We ran G0W0@ωB97X-D3(BJ)//ωB97X-D3(BJ) on gaseous FeCl(CO)3 (name: tricarbonylchloroiron) (remark: not checked against measurements; a ground state's spin is unsure) and found that its ionization energy of occupied level 1, counted from the highest, degenerate levels grouped is 8.5 eV, its ionization energy of occupied level 2, counted from the highest, degenerate levels grouped is 8.7 eV, its ionization energy of occupied level 3, counted from the highest, degenerate levels grouped is 8.9 eV, its ionization energy of occupied level 4, counted from the highest, degenerate levels grouped is 9.2 eV, its ionization energy of occupied level 5, counted from the highest, degenerate levels grouped is 9.4 eV and its ionization energy of occupied level 6, counted from the highest, degenerate levels grouped is 9.6 eV.